Calculated properties

| crystal | method | remark | result |
|---|---|---|---|
| P4_2/mnm IrO2 (100) with a P6_3/mcm Hf5Ge3 (10-10) overlayer | r²SCAN+rVV10 | - | W_sep 5.87 J/m^2; shortest nearest-neighbour distance across the interface 2.03 angstrom; work function of the film minus that of the substrate -2.38 eV |
| P2_1/c As2Se3 (010) with a Pm-3m CoAl (110) overlayer | r²SCAN+rVV10 | this method failed a lab check: work of separation | W_sep 1.60 J/m^2 |